Crystal; Case; Functional; Remark; Result
pristine (001) surface of β-Mo₂N; ordered monolayer of the phosphonic acid C4H11O3P (R-PO(OH)2 → RPO3H* + ½ H2, R = butyl), 3.69 molecules per nm², 2 per cell; rev-vdW-DF2; "r2SCAN+rVV10's magnetism here may be an artefact; protons moved, so the layer isn't quite the equation's product"; "number of gauche defects in the tails 0 per cell; mean number of surface anchoring bonds 3 per molecule; mean molecule–substrate oxygen–molybdenum bond distance 2.17 Å"
α-Al₂O₃ (surface orientation (11̄02), no adsorbates); ordered monolayer of the thiol C18H38S (R-SH → RS* + H*, R = octadecyl, H* on a surface anion), 4.11 molecules per nm², 1 per cell; rev-vdW-DF2; -; "number of gauche defects in the tails 0 per cell; mean number of surface anchoring bonds 1 per molecule; S_ads–Al_surf bond distance 2.31 Å"
adsorbate-free Au(111) surface; ordered monolayer of the phosphonic acid C12H24F3O3P (R-PO(OH)2 → RPO3H* + ½ H2, R = 12,12,12-trifluorododecyl), 3.43 molecules per nm², 1 per cell; rev-vdW-DF2; without the herringbone reconstruction; "number of gauche defects in the tails 0 per cell; mean number of surface anchoring bonds 2 per molecule; mean molecule–substrate oxygen–gold bond distance 2.29 Å"
uncovered (110) surface of SnO₂ with the rutile structure; ordered monolayer of the thiol C11H22S (R-SH → RS* + H*, R = undec-10-enyl, H* on a surface anion), 2.33 molecules per nm², 1 per cell; rev-vdW-DF2; sensitive to the slab's thickness; "number of gauche defects in the tails 0 per cell; mean number of surface anchoring bonds 1 per molecule; S_ads–Sn_surf bond distance 2.51 Å"
α-quartz SiO2(0001) with 9.7 geminal silanols per nm²; ordered monolayer of the aminosilane C15H36N2Si (O-H* + R-SiMe2(NMe2) → O-SiMe2R* + HNMe2, R = 11-aminoundecyl), 2.44 molecules per nm², 2 per cell; rev-vdW-DF2; -; "number of gauche defects in the tails 0 per cell; mean number of surface anchoring bonds 1 per molecule; mean molecule–substrate silicon–oxygen bond distance 1.70 Å"
bare Ru(0001); ordered monolayer of the amine C18H39N (R-NH2 → RNH2*, R = octadecyl), 4.54 molecules per nm², 2 per cell; rev-vdW-DF2; -; "number of gauche defects in the tails 0 per cell; mean number of surface anchoring bonds 1 per molecule; mean molecule–substrate nitrogen–ruthenium bond distance 2.24 Å"
adsorbate-free Al(111) surface; ordered monolayer of the phosphonic acid C8H19O3P (R-PO(OH)2 → RPO3* + H2, R = octyl), 4.15 molecules per nm², 2 per cell; rev-vdW-DF2; -; "number of gauche defects in the tails 0 per cell; mean number of surface anchoring bonds 3 per molecule; mean molecule–substrate oxygen–aluminum bond distance 1.86 Å"
bare Ir(111); ordered monolayer of the phosphonic acid C11H25O4P (R-PO(OH)2 → RPO3H* + ½ H2, R = 11-hydroxyundecyl), 4.49 molecules per nm², 2 per cell; rev-vdW-DF2; -; "number of gauche defects in the tails 0 per cell; mean number of surface anchoring bonds 2 per molecule; mean molecule–substrate oxygen–iridium bond distance 2.16 Å"